underdense amorphous InGaZnO₄ of density 5.24 g/cm³, O atom (neighbours Ga at 1.85 Å (which has 5 O), Zn at 1.85 Å (4 O), In at 2.11 Å (5 O)), defect-free, melt-quenched sample 7, broadened by 1 eV, energy scale aligned to the experimental peak of ZnO / r²SCAN with half a core hole (remark: not checked against measurements; a learned potential made the glass) / oxygen K-edge photoabsorption cross section at peak 1 of 2 1.41 Mb / σ_peak (O K-edge, 2nd of 2 peaks) 0.41 Mb